Computed values

crystal & space group & system & theory & result \\
\hline
OsO2 & P42/mnm & +2% biaxial strain in the (001) plane & r2SCAN & ρλ product along [001] 18.48 10⁻¹⁶ Ω m²; strain energy E$_s$ 12.25 meV per atom; average in-plane stress (tensile positive) 9.110 GPa \\
rock-salt ZrC & Fm-3m & +3% biaxial strain in the (001) plane & PBE & ρλ product along [001] 31.69 10⁻¹⁶ Ω m² \\
NaZnSb & P4/nmm & +2% biaxial strain in the (001) plane, other dimensions held & PBEsol & ρλ product along [001] 349.6 10⁻¹⁶ Ω m²; average in-plane stress (tensile positive) 1.561 GPa \\
hexagonal WC & - & - & PBEsol & ρλ product along [001] 27.88 10⁻¹⁶ Ω m² \\